Simulation summary

With GGA-PBEsol, we obtain for a nanosheet of Pt2 S2 Se1 Sn1 Te3 (-2.4% uniaxial strain along the shortest lattice vector) (remark: doubtful) an ionization energy of 5.22 eV. Calculations on a sheet of InAl2GaSe6 (+3.6% biaxial strain in its plane) with GGA-PBE (remark: doubtful) yield an ionization energy of 6.06 eV. Calculations on a sheet of WMo3O12 (+1% uniaxial strain in its plane, at right angles to a shortest lattice vector) with GGA-PBEsol (remark: doubtful) yield an ionization energy of 8.06 eV. Calculations on a sheet of Pt4SeS7 (+0.5% biaxial strain in its plane) with r2SCAN meta-GGA (remark: doubtful) yield an ionization energy of 6.60 eV. With DFT-LDA, we obtain for a nanosheet of ordered TlCl0.5I0.5 (strained +6% along both in-plane axes) (remark: doubtful) an ionization energy of 5.41 eV. With optB88-vdW, we obtain for a nanosheet of ordered WS1.5Se0.5 (remark: doubtful) an ionization energy of 6.01 eV. With DFT-LDA, we obtain for a nanosheet of Ge1 Se1 (strained +1.5% along both in-plane axes) an ionization energy of 5.14 eV. Calculations on a sheet of Zn2PBr (+0.75% uniaxial strain along a shortest lattice vector) with r2SCAN+D3(BJ) (remark: doubtful) yield an ionization energy of 4.33 eV.